First-principles data

compound; symmetry; case; theory; result
stibnite diantimony trisulfide; #62; uniaxial strain ∥ [001]: +2%; PET-MAD-S 1.6+D3(BJ) (machine-learned potential); lowest zone-center optical phonon frequency (negative if imaginary) 27.03 cm^-1
CaB2SiO6; R-3; -; GGA-PBEsol; "lowest zone-center optical phonon frequency (negative if imaginary) 189.8 cm^-1; average high-frequency dielectric constant 3.186; direction-averaged n(0) 1.785; Δn (n_e − n_o) -0.101"
VWCo₂Sb₂; #115; -; GGA-PBEsol; lowest zone-center optical phonon frequency (negative if imaginary) 95.46 cm^-1
TiHf₂Nb₃C₃; #146; -; GGA-PBEsol; lowest zone-center optical phonon frequency (negative if imaginary) 138.1 cm^-1